First-principles data

Ti diffusion along the coincidence interface of Ir(111) with Ti-terminated TiN(111), surface cell ratio 16:13, misorientation 13.9°, ε1 = 0.8% and ε2 = 0.8% in TiN; RPBE (remark: the same calculation in r2SCAN missed its lab check; an idealized interface); substitutional Ti energy relative to the most stable Ti site there 0.00 eV